compound & space group & case & method & remark & result \\
\hline
bare TiN(100) & - & ordered monolayer of the amine C10H6F17N (R-NH2 → RNH2*, R = 1H,1H,2H,2H-perfluorodecyl) & optB88-vdW on rev-vdW-DF2 geometries & not checked against measurements; a small difference, which magnifies errors & grafting energy per additional molecule between grafting densities of 2.80 and 3.20 nm⁻² (negative = favourable) -2.4 eV; grafting energy per additional molecule between grafting densities of 3.20 and 3.74 nm⁻² (negative = favourable) -1.7 eV \\
H-passivated Si(100)-2×1 (one H on every dimer atom) after H-to-I exchange at an areal density of 5.1 nm⁻² & - & recoil ejection of SiI from the surface, kick along the outward normal to the group SiI as a whole, which has 3 Si-Si bonds to the surface and whose Si lies 2.35 Å below the highest atom, 1.18 nm² cell at 0 K, one trajectory after a recoil of 28.13 eV, the departing fragment being the kicked atoms with any ligands that hung on them, less any that have broken away & r²SCAN molecular dynamics & - & magnetic moment within the departing fragment's atomic spheres at 8.91 fs 0.00 Bohr magnetons; magnetic moment within the departing fragment's atomic spheres at 18.1 fs 0.00 Bohr magnetons; magnetic moment within the departing fragment's atomic spheres at 27.41 fs 0.23 Bohr magnetons; magnetic moment within the departing fragment's atomic spheres at 36.87 fs 0.23 Bohr magnetons; magnetic moment within the departing fragment's atomic spheres at 46.49 fs 0.15 Bohr magnetons; magnetic moment within the departing fragment's atomic spheres at 56.3 fs 0.12 Bohr magnetons \\
SrO-terminated tetragonal SrTiO$_3$(001), hydroxylated with 3.3 two-Sr-bridging OH and 3.3 lattice OH per nm², with CH$_4$ adsorbed & - & coverage 0.83 per nm², intact & ωB97M-V//r²SCAN+rVV10 & not checked against measurements; the real surface's reconstruction is left out; the surface is metastable, as it has a lower form & E$_{ads}$ (negative for stable adsorption) -0.24 eV \\
a-Al$_2$O$_3$ with OH coverage of 7.2 nm⁻² & - & Cl atom (bonded to Mo) of intact adsorbed MoCl5, coverage 0.90 per nm² & r²SCAN on r²SCAN+rVV10 geometries & one small patch, and a learned potential made the glass; the surface is metastable, as it has a lower form & ground-state q$_{Bader}$(Cl) -0.37 e \\
α-cristobalite SiO2(101) with 4.9 single silanols per nm² & - & band of the Ru-O stretch of OH bonded to Ru (mixed with the skeletal bend at C bonded to O and Ru; skeletal bend at Ru bonded to two C and three O; one mode per cell) at the reacting site after the step O-Ru(C5H5)(CO)2* + H2O → O-Ru(OH)(CO)2* + CpH (earlier: RuCpEt(CO)2 binds at O-H and loses Et as C2H6), 1.6 nm² cell & DFT (PBEsol) & not checked against measurements; the product may have lower forms; less sure, as it couples to atoms that were held & IR intensity per cell from the dynamic dipole normal to the surface 9.7 km/mol \\
the product complex of the gas-phase ligand exchange WH(O)F3 + AlH3 → WH2(O)F2 + AlH2F & - & singlet & PW6B95-D3(BJ)//ωB97X-D3(BJ) (ωB97X-V for some structures) & not checked against measurements & enthalpy relative to the separated reactants at 298 K -233.9 kJ mol⁻¹ \\
monoclinic HfO2 & P21/c & S on O's site next to Zr on Hf's site, charge +1, spin 1/2, on the O site with 3 Hf at a mean 2.08 Å, about C1 symmetry, nucleus: Zr with 6 O at 2.04 to 2.23 Å and 1 S at 2.89 Å, part of the defect, 2.89 Å from the atom with the most spin & HSE06 hybrid DFT & this charge is never the stable one; the isotropic part is numerically unsure by about 3 MHz; the isotropic part lacks core polarization & ⁹¹Zr isotropic hyperfine coupling constant -4.06 MHz \\
hydroxylated hexagonal La$_2$O$_3$(0001) (10.0 OH/nm²) & - & F atom (bonded to La of the surface; accepting 3 H bonds from O) of reacted HF (split into F (on La) and H (on O)), coverage 0.83 per nm² & PBEsol ΔSCF on r²SCAN+rVV10 geometries & its lab check passed, but had no case like this; one of several forms of this termination; the surface is metastable, as it has a lower form; other products may be lower; a little less sure, as it converged slowly & F 1s core-level binding energy (CLBE, from the surface's pre-adsorption vacuum level, aligned to one measured peak) 687.32 eV \\
tmm adsorbed on Hf/N-terminated HfN(100) & - & tmm: trimethylenemethane & rev-vdW-DF2 & - & net Bader charge of the adsorbate -1.20 e; adsorption-induced work function change at a coverage of one adsorbate per 1.03 nm² 0.46 eV; maximum harmonic vibrational wavenumber of the adsorbate 3048 cm-1 \\
amorphous In-Zn oxide (In:Zn = 1:3) & - & O atom (bonded to 4 Zn; 3.29 Å from the defect) at an O vacancy (charge 0; the missing O was bonded to 1 In and 3 Zn; nearest metals Zn at 1.5 Å, Zn at 1.5 Å, In at 2.1 Å, Zn at 2.5 Å and Zn at 3.0 Å) & LAK on r²SCAN geometries & such values missed their lab check; a learned potential made the glass; it may ionize in a larger cell & nuclear quadrupole coupling constant C_Q of ¹⁷O -2.17 MHz \\
β-Si3N4(0001) with 6.0 NH2 and 6.0 NH per nm² & - & reaction N-SiCl3* + NH2 → N-SiCl2(NH2)* + Cl (ligand's substitution by a radical; following N-H* + SiCl4 → N-SiCl3* + HCl; the grafted Si is bonded to one NH of the surface), 1.50 nm² cell & transition-state theory on rev-vdW-DF2//r²SCAN+rVV10 & not checked against measurements; the products lie above the transition state & log10 r (r in s⁻¹ per free site), from the gas phase at 1 Torr and 200 °C 1.2; log10 r (r in s⁻¹ per free site), from the gas phase at 1 Torr and 300 °C 1.4; log10 r (r in s⁻¹ per free site), from the gas phase at 1 Torr and 400 °C 1.6; common logarithm of the rate constant in s⁻¹ for going from the path's initial state over the barrier at 100 °C 6.5; common logarithm of the rate constant in s⁻¹ for going from the path's initial state over the barrier at 200 °C 7.5; common logarithm of the rate constant in s⁻¹ for going from the path's initial state over the barrier at 300 °C 8.1 \\
stibnite S$_3$Sb$_2$ & - & platinum interstitial & HSE06 hybrid DFT & - & shortest Pt–S separation, defect charge +4 2.40 Å; shortest Pt–S separation, defect charge +2 2.34 Å; shortest Pt–S separation, defect charge 0 2.20 Å; shortest Pt–S separation, defect charge -2 2.41 Å \\
AlIr & #221 & copper substituting for iridium & RPBE on r²SCAN geometries & not checked against measurements; may not be converged with the cell's size & dissolution energy of Cu with elemental bulk Cu and Ir as reference states 1.18 eV \\
reactant complex of the gas-phase ligand exchange WH2Cp2 + AlI3 → WHCp2I + AlHI2 & - & singlet & ωB97X-D3(BJ) & - & Al–H separation for the bond created by the reaction 2.04 Å; Al-H MBO (bond formed on reaction) 0.17 \\
Ge & #227 & Ge interstitial at the Lomer dislocation, Burgers vector 1/2⟨110⟩, line along ⟨110⟩, glide plane (001), core structure: 5/7 ring, one defect per 16.1 Å of line & HSE06 on r²SCAN geometries & the same calculation in r2SCAN missed its lab check in Si; an electronic state is unsure; the crystal between the cell's cores is strongly sheared & binding energy to the dislocation, positive if they attract, Fermi level 12% of the way up the gap, charge 0 at the core and +2 in the bulk 1.66 eV; dislocation binding energy of the defect with charge 0, positive if attractive 2.15 eV \\
Ir growth on Ir(111) by thermal ALD with alternating pulses of Ir(Cp)(COD) and O$_2$ & - & doses: 10 Pa for 2 s then 100 Pa for 10 s, with 5 s purges, cod: 1,5-cyclooctadiene & a mean-field microkinetic model on optB88-vdW//rev-vdW-DF2 (worse than guessing on published processes) & this model missed its lab check; the model has no sink for the precursor's carbon, so any that stays limits growth; no growth of Ir, with solid C favoured; that may be false, as this functional puts deposition too far uphill & net Ir growth per cycle at 100 °C 0.00 atoms/nm² \\